Q: What does DFT-r2SCAN give for W<sub>3</sub>Ta<sub>3</sub>N<sub>4</sub> in P4mm, tetragonal (+0.75% uniaxial strain along [001])?
A: The mean transverse strain is -0.163 %.

Task: estimate the DFT-PBEsol result for Al<sub>2</sub>YLaO<sub>6</sub> in I-42m, tetragonal (-1% uniaxial strain along [001]).
Answer: mean transverse strain 0.315 %

Task: estimate the DFT-r2SCAN result for NiAs-type CuSn in P6<sub>3</sub>/mmc, hexagonal (+1% uniaxial strain along [0001]).
Answer: mean transverse strain -0.229 %